DFT results

At the PBE+D3(BJ) level, orthorhombic AlGaNP (Pmm2, No. 25) (remark: doubtful) shows a DOS within ~0.2 eV of EF of 0.034 states/eV per atom.

According to LDA, B2 IrAl (Pm-3m) (-2% uniaxial strain along [111]) (remark: doubtful) has a DOS within ~0.2 eV of EF of 0.245 states/eV per atom.

At the PBEsol level, CrTiCN (P4/mmm) (-2% uniaxial strain along [100]) (remark: not the ground state) shows a DOS within ~0.2 eV of EF of 0.661 states/eV per atom, a mean Fermi speed of 3.241 10⁵ m/s, a spin polarization ratio near the Fermi energy of 47.63 % and a highest spin moment of any atom of 1.573 Bohr magnetons.

According to PW91, alpha-Sn (Fd-3m, No. 227) ([001] axis strained uniaxially by +1.6%) has a DOS within ~0.2 eV of EF of 0.068 states/eV per atom.